Calculated properties

According to PET-OMat-S (machine-learned potential), Hf3Zr3AlSn (R-3) (2 + 2 superlattice) has a volume of 22 Å³ per atom.
According to r2SCAN, AlAg (Pmma) (1 + 1 superlattice) has a DOS near E_F (about ±0.4 eV) of 0.252 states/eV per atom.
At the PBE level, lithium monoboride (LiB) (P63/mmc) shows a DOS near E_F (about ±0.4 eV) of 0.131 states/eV per atom.
At the LDA level, a two-dimensional structure of molybdenum ditelluride (MoTe2) (two layers, parallel, Te over Te) shows a calculated lowest direct bandgap of 1.222 eV.
At the HSE06 level, CsRbCu2S4 (Amm2) (1 + 1 superlattice) shows a calculated band gap E_g of 1.6 eV.
At the LDA level, Mn2Cu2Cd2AlIn (P4mm) (2 + 2 superlattice) (remark: doubtful: differences from other cells or methods may come from unequal k-meshes, smearings or other settings) shows a spin polarization near the Fermi level of -21.34 % and a maximum site-projected spin moment of 2.930 μ_B.
At the PBE+D3(BJ) level, a two-dimensional structure of gallium(II) sulfide (GaS) (two layers, parallel, S over Ga) shows an a of 3.606 Å, an avg. NN distance r_NN of 2.356 Å, a thickness t measured between outermost atomic centres of 12.39 Å and a spacing d between monolayer centers in the bilayer of 7.726 Å.
At the MACE-MPA-0 (machine-learned potential) level, In2AlGaO6 (R3) shows a c44 of 72.90 GPa, a VRH Poisson's ratio of 0.291, a v_L (polycrystal) of 6.582 km/s, a S-wave velocity of the polycrystalline material of 3.571 km/s and an elastic Debye temperature θ_D of 533.4 K.
According to PBE, PdIr (P-6m2) (1 + 1 superlattice) has a DOS near E_F (about ±0.4 eV) of 1.667 states/eV per atom, an isotropic shear modulus μ (Hill approximation) of 76.27 GPa, a Hill Young's modulus E_H of 208.0 GPa and a highest Γ-point phonon frequency of the simulation cell of 199.1 cm^-1.
At the PBEsol level, Cu2PdSn (Pmn21) shows a volume of 14 Å³ per atom.
According to WC, MnCoRu2O6 (R3) (1 + 1 superlattice) (remark: not the ground state) has a DOS near E_F (about ±0.4 eV) of 0.807 states/eV per atom, a spin polarization near the Fermi level of -7.17 % and a maximum site-projected spin moment of 2.772 μ_B.
According to r²SCAN+rVV10, WMoS4 (P-6m2) has a volume of 18 Å³ per atom.
At the PBEsol level, WSeS (P-6m2) (2 + 2 superlattice) (remark: doubtful) shows an effective mass of electrons of 0.43 m₀.
At the rVV10 level, TaWMo4 (Cmmm) (1 + 1 superlattice) shows a DOS near E_F (about ±0.4 eV) of 0.538 states/eV per atom.
According to rev-vdW-DF2, a two-dimensional structure of vanadium ditelluride (VTe2) (two layers, parallel, Te over Te) has an a of 3.574 Å, an avg. NN distance r_NN of 2.707 Å, a thickness t measured between outermost atomic centres of 11.07 Å and a spacing d between monolayer centers in the bilayer of 7.561 Å.
At the PBE+D3(BJ) level, a two-dimensional structure of In2GaSe4 (remark: doubtful) shows a WF of 4.1 eV.
According to rSCAN, Al3Au (I4/mmm) has a DOS near E_F (about ±0.4 eV) of 0.324 states/eV per atom.
At the PBE level, WAl5 (P6322) shows a DOS near E_F (about ±0.4 eV) of 0.174 states/eV per atom.
According to MACE-MPA-0 (machine-learned potential), AuAgInSn (P2/m) (2 + 2 superlattice) (remark: doubtful: it relaxed to a cell whose proportions differ from the given one's by over 8%) has an isotropic shear modulus μ (Hill approximation) of 8.37 GPa and a Hill Young's modulus E_H of 23.67 GPa.
According to LDA, a two-dimensional structure of molybdenum diselenide (MoSe2) (two layers, turned 180°, Se over Se) has a bilayer E_bind per unit area of 0.093 J/m2.
At the AM05 level, PdPtAu2 (P-6m2) (1 + 1 superlattice) shows a DOS near E_F (about ±0.4 eV) of 0.614 states/eV per atom.
According to PBEsol+D3(BJ), a two-dimensional structure of BiSbSe2Te (two layers, parallel, Se over Bi) has an electron affinity χ of 4.6 eV.
According to SCAN, TiWV2O8 (P2) (1 + 1 superlattice) has a maximum site-projected spin moment of 1.804 μ_B.
According to HSEsol, a two-dimensional structure of SnSSe (two layers, parallel, Se over Se) has a calculated band gap E_g of 1.5 eV.
According to PBEsol, MgCdHg4Se6 (C2) (2 + 2 superlattice) has a theoretical density of 7.862 g/cm^3, an avg. NN distance r_NN of 2.549 Å, an a of 7.216 Å, a lattice parameter b of 4.241 Å, a cell length c of 39.13 Å and a conventional-cell β of 94.53 deg.
At the PBE level, CaPbCl4 (R-3m) (1 + 1 superlattice) shows an effective mass of electrons of 0.73 m₀.
At the PBEsol level, NiV2 (Fm-3m) shows a formation enthalpy of 0.5 eV/atom.
According to PW91, NiAs-type molybdenum mononitride has a DOS near E_F (about ±0.4 eV) of 0.493 states/eV per atom.
At the PBE+D3 level, a sheet of InPN2 (two layers, parallel, N over In) (remark: doubtful) shows a WF of 4.1 eV.
At the BLYP level, La2MnCoSiGe (Pm) (2 + 2 superlattice) (remark: doubtful: the average over energy may be far from the value at the Fermi level itself, and can even change the other way) shows a DOS near E_F (about ±0.4 eV) of 0.852 states/eV per atom and a spin polarization near the Fermi level of -20.09 %.
At the PBE+D3 level, In2Ga4AsPSb4 (P3m1) (2 + 2 superlattice) shows a volume of 29 Å³ per atom.
At the HSE03 level, ZnCdHg2S4 (P3m1) (1 + 1 superlattice) shows a calculated band gap E_g of 1.2 eV.